Simulation summary

CoCu2Ni in Imm2, [001] axis strained uniaxially by +3%
functional: WC
net spin moment: 0.48 μB per atom

iron(III) bromide in R-3, +2.4% (0001) biaxial strain
functional: HSE03
net spin moment: 0.00 μB per atom

C2CrTa2 in R-3m, collinear AFM, moments changing sign from one (11-20) plane to the next
functional: PBEsol
net spin moment: 0.00 μB per atom

rhenium ditelluride in Pa-3
functional: PBEsol
net spin moment: 0.27 μB per atom

ilmenite-type manganese metastannate in R-3, -0.75% (0001) biaxial strain
functional: PBE
net spin moment: 0.00 μB per atom

Cu2FeMo in Pmmm
functional: rSCAN
net spin moment: 0.00 μB per atom

CuOTeV in P4/nmm, -0.5% (001) biaxial strain
functional: PBEsol
net spin moment: 0.52 μB per atom

ReS8W3 in P-6m2
functional: PBE+D3(BJ)
net spin moment: 0.04 μB per atom

Mn in I4/mmm
functional: AM05
net spin moment: 0.00 μB per atom

Co3NbRh3W in P-4m2
functional: PBE
net spin moment: 0.08 μB per atom

Fe6Ge3LiSi in R3m, [0001] axis strained uniaxially by -3.6%
functional: PW91
net spin moment: 0.83 μB per atom

Cu2O5Zn3 in R3m
functional: LDA
net spin moment: 0.00 μB per atom

C15b HfNi5, at 10 GPa
functional: PBE
net spin moment: 0.06 μB per atom

vanadium(III) oxychloride in Pmmn, +1.5% (001) biaxial strain
functional: r²SCAN+rVV10
net spin moment: 0.67 μB per atom

CrGe2S3 in Immm, [001] axis strained uniaxially by -1.2%
functional: LDA
net spin moment: 0.67 μB per atom

Mn2SeTe in P-4m2
functional: PW91
remark: not the ground state
net spin moment: 2.42 μB per atom